First-principles data

Q: What does HSE06 on r2SCAN geometries give for a Ga atom (bonded to 4 O; 2.84 Å from the defect) at an O vacancy holding two H (charge +2; as one H on metal and a hydroxyl; the missing O was bonded to 3 Ga; nearest metals Ga at 1.6 Å, Ga at 2.6 Å, Ga at 3.0 Å, Ga at 3.3 Å and Ga at 3.3 Å) in amorphous GaZnO_x (Ga/Zn = 5/1) (remark: such values missed their lab check; a learned potential made the glass)?
A: The C_Q (e²qQ/h) of ⁷¹Ga is -20.1 MHz.

Task: estimate the HSE06 on r2SCAN geometries result for a Ga atom (bonded to 5 O; to 4 O without the defect; 3.88 Å from the defect) at an O vacancy with one H 3.9 Å away (charge -1; as H on metal; the missing O was bonded to 1 In, 2 Ga and 1 Zn; the metals nearest to the vacant site are Zn at 1.5 Å, Ga at 1.8 Å, Ga at 2.1 Å, Zn at 2.6 Å and In at 3.6 Å) in amorphous phase of In-Ga-Zn-O with 2:3:1 cation stoichiometry (remark: such values missed their lab check; a learned potential made the glass; metals trap two of the electrons, and in HSE06 such forms are almost never as stable as charge +1).
Answer: C_Q (e²qQ/h) of ⁷¹Ga -12.5 MHz

Task: estimate the r2SCAN result for a Ga atom (bonded to 5 O at 1.85 to 2.04 Å) in amorphous InGaO_x (In/Ga = 1/2) (undefected host, quenched structure no. 8) (remark: such values missed their lab check; a learned potential made the glass).
Answer: C_Q (e²qQ/h) of ⁷¹Ga -12.4 MHz and η (EFG) 0.47

Q: What does LAK on r2SCAN geometries give for a Ga atom (neighbours O at 1.87, 1.89 and 1.91 Å; H at 1.52 Å; nearest metal Zn at 2.87 Å; 1.52 Å from the defect) at interstitial H (charge -1; as H on metal; nearest metals Ga at 1.5 Å, Ga at 2.6 Å, Zn at 2.9 Å, Zn at 3.0 Å and Ga at 3.1 Å) in amorphous GaZnO_x (Ga/Zn = 1/2) (remark: such values missed their lab check; a learned potential made the glass; usually not the lowest form at this charge; includes a lasting rearrangement of the glass)?
A: The C_Q (e²qQ/h) of ⁷¹Ga is -30.6 MHz and the η (EFG) is 0.66.

Task: estimate the HSE06 on r2SCAN geometries result for a Ga atom (bonded to 4 O; 3.43 Å from the defect) at an O vacancy with one H 2.7 Å away (charge -1; as H on metal; the missing O was bonded to 1 Ga and 2 Zn; the metals nearest to the vacant site are Ga at 1.4 Å, Zn at 1.8 Å, Ga at 2.9 Å, Zn at 3.4 Å and Ga at 3.7 Å) in low-density non-crystalline InGaZnO4 (mass density 5.53 g/cm³) (remark: such values missed their lab check; a learned potential made the glass; metals trap two of the electrons, and in HSE06 such forms are almost never as stable as charge +1).
Answer: C_Q (e²qQ/h) of ⁷¹Ga -17.2 MHz

Task: estimate the r2SCAN result for a Ga atom (bonded to 5 O; 3.50 Å from the defect) at interstitial H (charge -1; as a hydroxyl; nearest metals Zn at 2.3 Å, Zn at 2.4 Å, Zn at 2.6 Å, Ga at 2.8 Å and Ga at 3.5 Å) in amorphous phase of In-Ga-Zn-O with 1:2:1 cation stoichiometry (remark: such values missed their lab check; a learned potential made the glass; metals trap two of the electrons, and in HSE06 such forms are almost never as stable as charge +1; includes a lasting rearrangement of the glass).
Answer: C_Q (e²qQ/h) of ⁷¹Ga -18.4 MHz and η (EFG) 0.62

Task: estimate the HSE06 on r2SCAN geometries result for a Ga atom (with a share of the trapped electrons; neighbours O at 1.83, 1.90 and 1.91 Å; nearest metal Ga at 2.43 Å; 1.72 Å from the defect) at an O vacancy (charge 0; the missing O was bonded to 2 Ga and 1 Zn; nearest metals Ga at 1.2 Å, Ga at 1.7 Å, Zn at 2.7 Å, Ga at 3.1 Å and Zn at 3.3 Å) in amorphous GaZnO_x (Ga/Zn = 1/1) (remark: such values missed their lab check; a learned potential made the glass).
Answer: C_Q (e²qQ/h) of ⁷¹Ga 18.1 MHz and η (EFG) 0.84

Task: estimate the r2SCAN result for a Ga atom (bonded to 4 O at 1.83 to 1.93 Å) in amorphous GaZnO_x (Ga/Zn = 2/1) (undefected host, quenched structure no. 6) (remark: such values missed their lab check; a learned potential made the glass).
Answer: C_Q (e²qQ/h) of ⁷¹Ga 19.5 MHz and η (EFG) 0.56

Task: estimate the HSE06 on r2SCAN geometries result for a Ga atom (bonded to 4 O; 3.05 Å from the defect) at interstitial H (charge -1; as a hydroxyl; nearest metals Ga at 2.4 Å, Ga at 2.5 Å, In at 2.6 Å, Ga at 3.0 Å and Ga at 3.1 Å) in amorphous InGaO_x (In/Ga = 1/5) (remark: such values missed their lab check; a learned potential made the glass; metals trap two of the electrons, and in HSE06 such forms are almost never as stable as charge +1).
Answer: C_Q (e²qQ/h) of ⁷¹Ga -18.2 MHz

Task: estimate the HSE06 on r2SCAN geometries result for a Ga atom (bonded to 4 O; 2.60 Å from the defect) at interstitial H (charge -1; as a hydroxyl; nearest metals In at 2.5 Å, Ga at 2.6 Å, In at 2.6 Å, In at 2.7 Å and In at 3.3 Å) in amorphous In-Ga oxide (In:Ga = 2:1) (remark: such values missed their lab check; a learned potential made the glass; metals trap two of the electrons, and in HSE06 such forms are almost never as stable as charge +1).
Answer: C_Q (e²qQ/h) of ⁷¹Ga 16.0 MHz

Task: estimate the r2SCAN result for a Ga atom (bonded to 5 O; 2.83 Å from the defect) at an O vacancy holding one H (charge -1; as H on metal; the missing O was bonded to 3 In and 1 Zn; nearest metals Zn at 1.7 Å, In at 1.9 Å, In at 2.0 Å, In at 2.4 Å and Ga at 3.7 Å) in amorphous phase of In-Ga-Zn-O with 2:1:1 cation stoichiometry (remark: such values missed their lab check; a learned potential made the glass; it may ionize in a larger cell; metals trap two of the electrons, and in HSE06 such forms are almost never as stable as charge +1).
Answer: C_Q (e²qQ/h) of ⁷¹Ga -11.1 MHz and η (EFG) 0.85

Q: What does HSE06 on r2SCAN geometries give for a Ga atom (bonded to 5 O at 1.86 to 2.01 Å) in amorphous Ga2O3 (undefected host, quenched structure no. 8) (remark: such values missed their lab check; a learned potential made the glass)?
A: The C_Q (e²qQ/h) of ⁷¹Ga is 11.0 MHz.